First-principles data

According to DFT-PBEsol, BaIrRhP2 (space group I-4m2, tetragonal) has a DOS within ~0.4 eV of EF of 0.521 states/eV per atom.
At the SOGGA level, a Mg atom occupying a Ti lattice site (Mg_Ti) in Ti2GaC MAX phase (substitution level 1/16) shows a DOS within ~0.4 eV of EF of 0.420 states/eV per atom.
According to DFT-r2SCAN, TaW2B6 (space group R-3m, rhombohedral) has a DOS within ~0.4 eV of EF of 0.306 states/eV per atom and a mixing enthalpy with respect to P6/mmm TaB2 and P6/mmm WB2 of -19.21 meV atom⁻¹.
At the DFT (LDA) level, L12 NbCo3 (space group Pm-3m, cubic) shows a DOS within ~0.4 eV of EF of 1.132 states/eV per atom.